First-principles data

Within r2SCAN+rVV10, orthorhombic SrYCuTeS2 (space group Cmcm) is found to have an average Sr Bader charge of 1.53 e, an average Y Bader charge of 1.96 e, an average Cu Bader charge of 0.24 e, an average Te Bader charge of -1.09 e and an average S Bader charge of -1.32 e.
Within r2SCAN+U, monoclinic NiP5O14 (space group P2_1/c) is found to have an average Ni Bader charge of 1.52 e, an average P Bader charge of 3.88 e and an average O Bader charge of -1.49 e.
Within DFT (r2SCAN), Y2Ni3AgSi4 (space group P-4m2) is found to have an average Y Bader charge of 1.73 e, an average Ni Bader charge of -0.82 e, an average Ag Bader charge of -0.62 e and an average Si Bader charge of -0.09 e.
orthorhombic Ag8SiTe6 (space group Pmn2_1) was studied in r2SCAN+rVV10, where its average Ag Bader charge equals 0.17 e, its average Si Bader charge equals 1.03 e and its average Te Bader charge equals -0.39 e.
hexagonal Pb5V3O12F (space group P6_3/m) was studied in DFT (r2SCAN), where its average Pb Bader charge equals 1.52 e, its average V Bader charge equals 2.22 e, its average O Bader charge equals -1.12 e and its average F Bader charge equals -0.81 e.
Within r2SCAN+rVV10, monoclinic C3H12Li2N6O7S (space group C2/c) is found to have an average Li Bader charge of 0.91 e, an average C Bader charge of 2.02 e, an average O Bader charge of -1.41 e, an average N Bader charge of -1.31 e, an average H Bader charge of 0.48 e and an average S Bader charge of 4.09 e.
Within r2SCAN+rVV10, BaYbCdP2 (space group Cmc21) is found to have an average Ba Bader charge of 1.31 e, an average Yb Bader charge of 1.41 e, an average Cd Bader charge of 0.31 e and an average P Bader charge of -1.52 e.
Within r2SCAN+rVV10, trigonal NaTlSnBr6 (space group P-31c) is found to have an average Na Bader charge of 0.87 e, an average Tl Bader charge of 0.73 e, an average Sn Bader charge of 1.80 e and an average Br Bader charge of -0.57 e.
tetragonal Pr7Co6Al7 (space group P4/mbm) was studied in DFT (r2SCAN), where its average Pr Bader charge equals 1.19 e, its average Co Bader charge equals -1.66 e and its average Al Bader charge equals 0.23 e.
trigonal PbPa2O6 (space group P-3m1) was studied in DFT (r2SCAN), where its average Pb Bader charge equals 1.48 e, its average Pa Bader charge equals 2.97 e and its average O Bader charge equals -1.24 e.
Within r2SCAN+U, tetragonal LaAgCu2F8 (space group I-4) is found to have an average Ag Bader charge of 0.83 e, an average La Bader charge of 2.40 e, an average Cu Bader charge of 1.40 e and an average F Bader charge of -0.75 e.
rhombohedral LaHf2Fe9 (space group R-3m) was studied in DFT (r2SCAN), where its average La Bader charge equals 1.24 e, its average Hf Bader charge equals 1.34 e and its average Fe Bader charge equals -0.44 e.
Within DFT (r2SCAN), B2 YTl is found to have an average Y Bader charge of 1.47 e and an average Tl Bader charge of -1.47 e.
Zr6NiAl2 (space group P-62m) was studied in DFT (r2SCAN), where its average Zr Bader charge equals 0.83 e, its average Ni Bader charge equals -2.04 e and its average Al Bader charge equals -1.46 e.
orthorhombic La3YSn2 (space group Ibam) was studied in DFT (r2SCAN), where its average La Bader charge equals 1.08 e, its average Y Bader charge equals 1.04 e and its average Sn Bader charge equals -2.14 e.
Within DFT (r2SCAN), triclinic Pd8GaSe2 (space group P-1) is found to have an average Pd Bader charge of -0.06 e, an average Ga Bader charge of 0.71 e and an average Se Bader charge of -0.12 e.
Within DFT (r2SCAN), triclinic Ca6Si6O17(OH)2 (space group P-1) is found to have an average Ca Bader charge of 1.64 e, an average H Bader charge of 0.58 e, an average Si Bader charge of 3.33 e and an average O Bader charge of -1.63 e.
Within DFT (r2SCAN), tetragonal ordered CaPd2Ga1.5Al0.5 (space group P-4m2) is found to have an average Ca Bader charge of 1.43 e, an average Pd Bader charge of -1.20 e, an average Ga Bader charge of 0.14 e and an average Al Bader charge of 1.53 e.
Within DFT (r2SCAN), orthorhombic ZrNiB4 (space group Pbam) is found to have an average Zr Bader charge of 1.87 e, an average Ni Bader charge of 0.23 e and an average B Bader charge of -0.52 e.
Within DFT (r2SCAN), hexagonal V4SiC3 (space group P6_3/mmc) is found to have an average V Bader charge of 1.43 e, an average Si Bader charge of -0.76 e and an average C Bader charge of -1.65 e.
Within r2SCAN+rVV10, monoclinic KLiCeS3 (space group P2_1/m) is found to have an average K Bader charge of 0.84 e, an average Li Bader charge of 0.87 e, an average Ce Bader charge of 1.96 e and an average S Bader charge of -1.22 e.
rhombohedral LaCo2Zn (space group R-3m) was studied in DFT (r2SCAN), where its average La Bader charge equals 1.31 e, its average Co Bader charge equals -0.52 e and its average Zn Bader charge equals -0.26 e.
Within DFT (r2SCAN), rhombohedral CaPd4Zn2Al (space group R-3m) is found to have an average Ca Bader charge of 1.40 e, an average Pd Bader charge of -0.97 e, an average Zn Bader charge of 0.29 e and an average Al Bader charge of 1.90 e.
tetragonal CaY3Ru2 (space group P4/mmm) was studied in DFT (r2SCAN), where its average Ca Bader charge equals 0.92 e, its average Y Bader charge equals 1.18 e and its average Ru Bader charge equals -1.99 e.